r2SCAN+rVV10 run on a single Ta adatom on Rh(111) under 3% of biaxial compression (remark: this method missed its lab check on metal adatoms; the slab's magnetism may be an artefact) finished: adsorption energy relative to the free atom (negative = bound) = -7.833 eV
ωB97X-D3(BJ) run on product-side complex in the gas-phase protolytic ligand exchange HfH2F2 + H2 → HfH3F + HF, singlet finished: Hf–F distance (bond broken in the reaction) = 2.52 angstrom, Hf-F Mayer bond order (bond broken by the reaction) = 0.16, length of the H-H bond cleaved in the reaction = 3.35 angstrom, MBO(H–H), bond broken by the reaction = 0.00, d(Hf–H) for the bond formed by the reaction = 1.85 angstrom, MBO of the Hf–H bond that forms in the reaction = 0.97
RPBE on r2SCAN geometries run on Zn interstitial in a-WSi2, relaxed from the largest voids, mean over sites (remark: the same calculation in r2SCAN missed its lab check; a learned potential made the glass; some hops end in hardly any well; the glass settled further at some sites; other atoms move most in some hops; single hops understate the barrier to diffusion) finished: lowest single-hop migration barrier = 0.92 eV, solution energy at the saddle point of the lowest-barrier hop, relative to bulk Zn = 1.20 eV
r²SCAN run on hexagonal lanthanum oxide, substitutional Ti impurity at the La site (TiLa), net spin 1 μB at charge 0 and 0 μB at charge -1, in a metastable form at charge 0 (remark: the spin is unsure) finished: offset ΔQ of the potential energy curve minima for charge states 0 and -1 = 6.58 amu^½ Å, maximum atomic displacement between charge states 0 and -1 = 0.64 angstrom
HSE06 on r2SCAN geometries run on a-InGaZnO4 (cooling rate 3 K/ps), O atom (bonded to 1 In, 1 Ga and 1 Zn; 3.34 Å from the defect) at interstitial H (charge +1; as a hydroxyl; nearest metals Ga at 2.4 Å, Zn at 2.5 Å, In at 2.9 Å, Zn at 3.0 Å and Ga at 3.3 Å) (remark: such values missed their lab check; a learned potential made the glass) finished: ¹⁷O quadrupole coupling C_Q (eQV_zz/h) = 3.52 MHz
optB88-vdW on rev-vdW-DF2 geometries run on clean Au(111), ordered monolayer of the alkyne C6H10 (R-C≡CH → RCC* + ½ H2, R = butyl), 4.58 molecules per nm², 1 per cell (remark: not checked against measurements; noisy by about 0.05 eV; without the herringbone reconstruction) finished: bare-substrate work function = 5.46 eV
GGA-PBEsol run on TiN (Fm-3m), open step along [11-2] on the N-ended (111) surface, unreconstructed, one layer high, from the vicinal (7 11 9) surface with terraces 13.4 Å wide, lowest-energy edge termination in PBEsol at midway chemical potentials, whose least coordinated atom is N with 3 neighbours, with 1 fewer N atom per period than the crystal and its terraces would have (remark: the same calculation in r2SCAN+rVV10 missed its lab check; the unreconstructed terrace may be unstable against steps) finished: step formation energy per period at chemical potentials midway between the elemental limits = -1927 meV, step energy per unit length at chemical potentials midway between the pure-element limits = -373.7 meV/Å, ledge energy per edge period in equilibrium with a pure titanium reservoir = -3871 meV, ledge energy per edge period in equilibrium with a pure nitrogen reservoir = 16 meV
HSE run on zinc-blende AlP, Bi at the Al position finished: Bi–P nearest-neighbour bond length for charge +2 = 2.57 angstrom, displacement of Bi from the lattice site in charge state +2 = 0.08 angstrom, Bi–P nearest-neighbour bond length for charge +1 = 2.62 angstrom, displacement of Bi from the lattice site in charge state +1 = 0.01 angstrom, Bi–P nearest-neighbour bond length for charge 0 = 2.64 angstrom, displacement of Bi from the lattice site in charge state 0 = 0.18 angstrom
PBE0-D3(BJ)/SMD//B3LYP-D4 with no outer waters run on aqueous conversion of [Sr(C5H7O2)(OH)(H2O)5] (distorted dodecahedral, singlet, ligand bound by 2 carbonyl O) to [Sr(C5H7O2)(OH)(H2O)7] (capped square antiprismatic, singlet, ligand bound by 1 carbonyl O), balanced by liquid water; ligand, in any protonation state: acetylacetonate (remark: not checked against measurements) finished: standard ΔG at 25 °C = 17.4 kJ/mol
r²SCAN run on Zr interstitial in a-Ru46W28N26, relaxed from the largest voids, mean over sites (remark: a learned potential made the glass) finished: Bader charge of Zr at the saddle point of the lowest-barrier hop = 1.97 e, Bader atomic volume of Zr at the saddle point of the lowest-barrier jump = 12.2 Å³, Zr magnetic moment at the saddle point of the easiest hop = 0 μB, NN distance of Zr (saddle point, lowest-barrier hop) = 2.11 angstrom
r2SCAN+rVV10 run on (001)-oriented polar orthorhombic ZrO2 film (space group Pca2_1) between two short-circuited WSi2(110) electrodes, 8 cation planes thick, tetragonal WSi2 strained to fit the film, abrupt single-domain model, polarization counted from cubic fluorite (remark: not checked against measurements; the electrode is strained by up to 7.2%) finished: normal component of the electric field within the film (negative if directed against the polarisation) = 6.0 MV/cm
r²SCAN run on non-crystalline In–Ga–Zn oxide with [In]:[Ga]:[Zn] = 1:3:2, In atom (bonded to 5 O; 2.54 Å from the defect) at interstitial H (charge +1; as a hydroxyl; nearest metals Ga at 2.4 Å, In at 2.5 Å, In at 2.5 Å, Zn at 2.7 Å and Ga at 2.9 Å) (remark: such values missed their lab check, which had only other elements; a learned potential made the glass) finished: ¹¹⁵In quadrupolar coupling constant C_Q = -249 MHz, quadrupolar asymmetry = 0.80
DD-PBE0 on HSE06 geometries run on rutile titanium dioxide (P4_2/mnm), substitutional Mo impurity at the Ti site (MoTi), charge 0, spin 1, about C2h symmetry, nucleus: O with 2 Ti at 1.96 to 1.97 Å and 1 Mo at 1.99 Å, 1.99 Å from the atom with the most spin, mean of 2 alike finished: ¹⁷O A_iso = 2.78 MHz, electron–nuclear dipolar coupling constant T for ¹⁷O (A∥ = A_iso + 2T) = -1.69 MHz, eQV_zz/h at the ¹⁷O nucleus = 1.57 MHz, net spin within the atom's Voronoi cell = 0.028 electrons
r2SCAN+rVV10//rev-vdW-DF2 run on dissociation of Ru(acac)3* into Ru(acac)2* and acac* on Ru(10-15) with 5.9 preadsorbed O atoms per nm², 1.69 nm² cell, acac: acetylacetonate (remark: the same calculation in rev-vdW-DF2 missed its lab check on clean surfaces' barriers; the layer rearranges into a higher form than its reference, and a lower one may exist; the search may have missed a lower arrangement of the layer; the clean surface was searched harder than the layer) finished: transition-state destabilisation relative to the clean surface, both energies referenced to the gas (positive = less stable) = 2.57 eV
a mean-field microkinetic model on optB88-vdW//rev-vdW-DF2 (worse than guessing on published processes) run on thermal ALD of NiSi on Ni/Si-terminated NiSi(010) (axes b < a < c) from Ni(dmap)2, then SiH4, doses: 10 Pa for 2 s then 100 Pa for 10 s, with 5 s purges, dmap: 1-dimethylamino-2-propoxide (remark: this model missed its lab check; growth from the precursor alone may be false; the precursor already loosens a ligand as it lands; the model has no sink for the precursor's carbon, so any that stays limits growth; saturation is unsure, as dense layers rebuild the surface; unlimited, CVD-like growth from an endless supply of gas, off the film's composition, with solid SiO2 favoured; not yet steady) finished: net growth per cycle of nickel at a deposition temperature of 400 °C = 57 atoms/nm², net growth per cycle of silicon at a deposition temperature of 400 °C = 110 atoms/nm²
PBEsol on r2SCAN geometries run on rearranged form of amorphous HfO2 with F, then modified (O replaced by 2 F: 1.7 per nm²), recoil ejection of HfF from the surface, kick along the outward normal to the group HfF as a whole, which has 1 Hf-O and 6 Hf-F bonds to the surface and whose Hf lies 1.76 Å below the highest atom, 1.19 nm² cell at 0 K (remark: not checked against measurements; a learned potential made the glass) finished: frozen-geometry removal energy E_rem of neutral HfF = 20.97 eV
RPBE//rev-vdW-DF2 run on CuCl* on Al-terminated θ-CuAl2(001) with 5.5 Cu* per nm² already present, 1.46 nm² cell (remark: the same calculation in rev-vdW-DF2 missed its lab check on clean surfaces; an adsorbed state may be short-lived; the layer has a lower arrangement that the search missed) finished: binding energy to the surface (negative if bound) = -3.01 eV
r²SCAN run on zinc-blende SiGe (F-43m), C on Si's site next to interstitial H, an ordered alloy, net spin 0 μB at charge +1 and 1 μB at charge 0 (remark: the same atoms are lower as another defect; one charge would lose its carrier to a band) finished: offset ΔQ of the potential energy curve minima for charge states +1 and 0 = 1.49 amu^½ Å, maximum atomic displacement between charge states +1 and 0 = 0.12 angstrom
LAK on r2SCAN geometries run on amorphous oxide of Ga and Zn in the atomic ratio 1:1, O atom (bonded to 2 Ga and 1 Zn; 3.22 Å from the defect) at interstitial H (charge -1; as a hydroxyl; nearest metals Zn at 2.5 Å, Zn at 2.6 Å, Zn at 3.0 Å, Ga at 3.0 Å and Zn at 3.2 Å) (remark: such values missed their lab check; a learned potential made the glass; metals trap two of the electrons) finished: ¹⁷O quadrupole coupling C_Q (eQV_zz/h) = 3.96 MHz
r²SCAN run on non-crystalline In–Ga–Zn oxide with [In]:[Ga]:[Zn] = 1:2:1, Ga atom (bonded to 5 O at 1.83 to 2.22 Å), defect-free, quenched sample 8 (remark: such values missed their lab check; a learned potential made the glass) finished: ⁷¹Ga quadrupole coupling constant (C_Q) = -20.5 MHz, quadrupolar asymmetry = 0.82
r²SCAN run on O vacancy with added H near the amorphous HfO2/amorphous InGaZn4O7 interface, 1.8 Å into the amorphous InGaZn4O7 from interface 1 (remark: one site in one model; a lower structure may be missing; the passivant doesn't stay bonded at the defect; its depth differs with its charge; not checked against measurements) finished: Eb(H) referenced to H interstitial 5.8 Å inside a-InGaZn4O7, bound > 0, EF = EV of a-InGaZn4O7 = 0.27 eV, binding energy (positive if bound) relative to interstitial H 5.8 Å into the amorphous InGaZn4O7, Fermi level at mid-gap of amorphous InGaZn4O7 = 0.27 eV, H binding energy relative to interstitial H 5.8 Å into a-InGaZn4O7, positive if bound, EF at the CBM of a-InGaZn4O7 = 0.27 eV
r2SCAN-D4//ωB97X-D3(BJ) run on gas-phase conversion of GaF3 to Ga(CH3CH2O)F2 via protonolysis by CH3CH2OH with release of HF finished: ΔH_rxn at 298 K = 14.8 kJ/mol
r2SCAN+rVV10 run on (101)-oriented alpha-cristobalite SiO2 with 4.9 Q3 Si-OH surface sites per nm², band of the Si-O stretch of O bonded to La and Si (the lower in wavenumber of 2 such; one mode per cell) at the reacting site after the step La-O-H* + Hf(NMe2)4 → La-O-Hf(NMe2)3* + HNMe2 (earlier: LaCp3 binds at O-H and loses Cp as CpH, then H2O replaces the grafted group's Cp with OH, releasing CpH (twice)), 1.6 nm² cell (remark: not checked against measurements; other bonds also changed, which the equation doesn't show; the product may have lower forms) finished: IR intensity per cell with the field normal to the surface = 13 km/mol
PBEsol ΔSCF on HSE06 geometries run on amorphous HfO2 on amorphous In2O3, added S atom (bonded to 3 O at 1.50 to 1.51 Å and 1 In at 2.68 Å; 2.2 Å into the amorphous HfO2 from the interface) at an O vacancy with added S (charge +6; 2.2 Å into the amorphous HfO2 from the interface) in a stack (remark: atoms' shifts narrowly missed their lab check; one small model of the interface; includes a wider rearrangement of the stack) finished: S 2p3/2 core-electron binding energy (CEBE) relative to Ev of amorphous In2O3, after one-point calibration to experiment = 166.65 eV